{"formula": "gas-phase dissociative electron attachment e⁻ + c-C5F8 → C5F7 (SMILES F[C]1C(F)=C(F)C(F)(F)C1(F)F) + F⁻", "case": "parent molecule: octafluorocyclopentene", "xc": "ωB97M-V//ωB97X-D3(BJ)", "remark": "not checked against measurements", "thermochemical threshold at 0 K [eV]": 1.21}
{"formula": "gas-phase DEA reaction GeHBr₃ + e⁻ → GeHBr₂ + Br⁻", "xc": "ωB97M-V//ωB97X-D3(BJ)", "remark": "not checked against measurements", "thermochemical threshold at 0 K [eV]": -0.04}
{"formula": "electron-impact ion-pair formation from gas-phase Ru(C₆H₆) giving C₆H₆⁺ + Ru⁻", "xc": "B2GP-PLYP-D3(BJ)//ωB97X-D3(BJ)", "remark": "not checked against measurements; an atom's spin-orbit lowering may be too small", "thermochemical threshold at 0 K [eV]": 10.37}
{"formula": "process e⁻ + Al(OH)₂ → Al(OH) + OH⁻ (dissociative attachment, gas phase)", "xc": "CCSD(T)//ωB97X-D3(BJ)", "remark": "not checked against measurements", "thermochemical threshold at 0 K [eV]": 1.58}
{"formula": "gas-phase EI fragmentation pathway NiClBr + e⁻ → NiBr + Cl⁺ + 2e⁻", "xc": "CCSD(T)//ωB97X-D3(BJ)", "remark": "not checked against measurements", "thermochemical threshold at 0 K [eV]": 16.66}
{"formula": "the gas-phase ion-pair formation e⁻ + BCl2(NHtBu) → BCl2⁻ + NHtBu⁺ (rearranged) + e⁻", "xc": "r2SCAN-D4//ωB97X-D3(BJ)", "remark": "not checked against measurements", "thermochemical threshold at 0 K [eV]": 9.13}
{"formula": "the gas-phase ion-pair formation e⁻ + Hdmap → CH2NMe2⁺ + CH3CHOH⁻ + e⁻", "case": "parent molecule: 1-dimethylamino-2-propanol", "xc": "CCSD(T)//ωB97X-D3(BJ)", "remark": "not checked against measurements", "thermochemical threshold at 0 K [eV]": 9.14}
{"formula": "gas-phase EI fragmentation pathway MnCl₃ + e⁻ → MnCl₂ + Cl⁺ + 2e⁻", "xc": "CCSD(T)//ωB97X-D3(BJ)", "remark": "not checked against measurements", "thermochemical threshold at 0 K [eV]": 14.41}